1. hydroxylated α-cristobalite SiO2(101) (single silanols, 4.9 OH/nm²), band of the Hf-O stretch of OH bonded to Hf (one mode per cell) at the reacting site after the step O-Hf(NEtMe)(OH)2* + H2O → O-Hf(OH)3* + HNEtMe (earlier: Hf(NEtMe)4 binds at O-H and loses NEtMe as HNEtMe, then H2O replaces the grafted group's NEtMe with OH, releasing HNEtMe (twice)), simulation cell of 1.6 nm²: DFT-PBEsol (remark: the product may have lower forms) mean length of the stretching bonds 1.918 Å